Computed values

Task: estimate the PBE+U result for GdCoGeSi2 in Cmmm.
Answer: magnetic moment 1.44 μ_B/atom

Q: What does PBEsol give for In4AlAs5 in Cm (+1.5% uniaxial strain along [010])?
A: The unit cell dimension a is 14.05 Å, the lattice parameter b is 4.314 Å, the cell length c is 10.37 Å, the mass density is 5.251 g/cm³, the average nearest-neighbor distance is 2.568 Å and the minimum first-shell distance around In is 2.627 Å.

Task: estimate the r2SCAN result for HfSnGe4Si2O16 in Cm.
Answer: minimum first-shell distance around Ge 1.883 Å and maximum distance from Ge to its first-shell neighbors 1.916 Å

Task: estimate the PET-MAD-S 1.6 (machine-learned potential) result for K2MgF2Cl2 in I4/mmm.
Answer: lowest zone-center optical phonon frequency (negative if imaginary) -45.50 cm^-1

Task: estimate the HSE06@PBE result for magnesium dichloride in P63/mmc.
Answer: computed direct gap E_g,dir 5.361 eV
When MgCl2 (R-3m) is measured, the band gap is 9.2 eV.

Task: estimate the LDA result for TaZrGe2 in Cmmm (at 5 GPa).
Answer: density of states within about 0.2 eV of the Fermi energy 0.435 states/eV per atom and average v_F 5.320 10⁵ m/s

Q: What does PET-OMat-S (machine-learned potential) give for AgCu2N in P4/mmm?
A: The polycrystalline shear modulus in the Voigt-Reuss-Hill approximation is 31.35 GPa, the isotropic Young's modulus in the Voigt–Reuss–Hill (VRH) scheme is 84.83 GPa, the elastic tensor component C11 is 235.2 GPa, the elastic tensor component C12 is 55.93 GPa, the elastic tensor component C13 is 32.27 GPa and the elastic tensor component C33 is 169.4 GPa.

Q: What does MACE-MPA-0 (machine-learned potential) give for SrNbO3 in Imma?
A: The total-energy difference E − E_Pm-3m is -10.76 meV atom⁻¹.

Q: What does PBEsol give for Ti3GeO8 in Pm (+1% uniaxial strain along [010]) (remark: doubtful)?
A: The effective mass of electrons is 1.39 m0.

Task: estimate the r²SCAN+rVV10 result for HfPtS2Se2 in Pm (+4.5% shear strain between [010] and [100]).
Answer: lowest zone-center optical phonon frequency (negative if imaginary) 68.21 cm^-1

Q: What does PBEsol give for fluorite-type niobium dihydride?
A: The density of states within about 0.2 eV of the Fermi energy is 0.322 states/eV per atom, the average v_F is 5.528 10⁵ m/s, the polycrystalline shear modulus in the Voigt-Reuss-Hill approximation is 83.70 GPa, the isotropic Young's modulus in the Voigt–Reuss–Hill (VRH) scheme is 219.4 GPa, the elastic tensor component C11 is 290.1 GPa and the elastic tensor component C12 is 144.5 GPa.

Q: What does HSE06@PBE give for InAl3N4 in Cm (-1.5% uniaxial strain along [010])?
A: The computed electronic band gap is 3.42 eV.

Q: What does SevenNet-l3i5+D3(BJ) (machine-learned potential) give for BaSnGe2O7 in Imma?
A: The heat of formation is -1.84 eV per atom.

Q: What does LDA give for LiSb2NbO6 in P4mm?
A: The m_h* (harmonic average over directions) is 1.021 m0.

Task: estimate the PBE result for Li3Zn in Fm-3m.
Answer: mean atomic volume 16.5 Å3/atom

Q: What does PBEsol give for Bi2RuFeO6 in R3 (+2% biaxial strain in the (0001) plane)?
A: The mean atomic volume is 12.2 Å3/atom.